r2SCAN+rVV10 run on CH4NaO7P2Sm (space group P21/c) finished: ΔH_f = -2.03 eV per atom
r2SCAN run on IrPdGe2 (space group Pmc2_1), Ir-193 Mossbauer data finished: chemical isomer shift of Ir relative to iridium metal = -0.65 mm/s
r2SCAN run on Nb6Mo5Rh (space group Immm) finished: Nb-4d N(E_F) per eV per Nb atom = 0.35, Mo-4d N(E_F) per eV per Mo atom = 0.61, Rh-4d N(E_F) per eV per Rh atom = 0.41
r2SCAN+U run on MnPaAsO6 (space group P-31c) finished: Θ_CW = -18 K
r2SCAN run on Sr8Al7 (space group P2_13) finished: saturation magnetisation μ_0M_s = 0.064 T, degree of spin polarisation at the Fermi energy = -1 %
r2SCAN run on Ti3NbZn2 (space group Cmmm) finished: saturation magnetisation μ_0M_s = 0.008 T, degree of spin polarisation at the Fermi energy = 2 %
r2SCAN+rVV10 run on KAgCeBr6 (space group P-31c) finished: cell volume per atom = 34.7 Å³/atom
r2SCAN run on Cs4TlF5 (space group I4) finished: ΔH_f = -2.65 eV per atom